Calculated properties

PBEsol + non-self-consistent spin-orbit coupling on rescaled r²SCAN geometries run on cubic OsAl [No. 221] (remark: not checked against measurements) finished: ballistic conductance per cross-sectional area of the bulk crystal for [100] transport at 300 K = 1.21 ×10¹⁵ S/m²